Simulation summary

Crystal; Symmetry; Functional; Result
Y2Cu9Zn8; R-3m; DFT-r2SCAN; "ρ_calc 7.79 g/cm³; energy relative to the most stable decomposition products 7 meV atom⁻¹; cohesive energy (E_coh) 3.14 eV atom⁻¹; DOS at the Fermi level 0.40 per eV per atom"
YNb3O6; P6322; G0W0 with spin-orbit coupling; theoretical band gap 2.2 eV